First-principles data

Within DFT (PBE), a 2D sheet of SnHfPtSe6 is found to have an E_vac − E_VBM of 5.75 eV.
The (0001) surface of ScInO3 [R-3] (9.6 Å film) was studied in DFT-LDA, where its E_vac − E_VBM equals 6.71 eV.
Within DFT (PBEsol), a Zn3S2Se(11-20) slab [P3m1] (5.8 Å slab) is found to have an E_vac − E_VBM of 5.88 eV.
Within PBE+D3(BJ), a 2D sheet of InSbSTe2 [R3m] (3L) (remark: doubtful) is found to have an E_vac − E_VBM of 5.13 eV.
The (101) surface of KAlTe2 [I4/mcm] (8.0 Å film) was studied in HSE06@PBE, where its E_vac − E_VBM equals 5.19 eV.
Within PBE+D3(BJ), a 2D sheet of W2MoS6 [Cm] (1-layer slab) is found to have an E_vac − E_VBM of 5.77 eV.
Within revPBE, a 3C-carborundum(110) slab [F-43m] (d_slab = 7.7 Å, hydrogen termination) is found to have an E_vac − E_VBM of 5.07 eV.
an YAl2N3(110) slab [Cmc2_1] (10.0 Å slab) was studied in HSE06 hybrid DFT, where its E_vac − E_VBM equals 4.45 eV.